Calculated properties

## HfAuGa [P-6m2]
DFT-r2SCAN results
rigidity modulus: 71 GPa
Young's modulus E: 182 GPa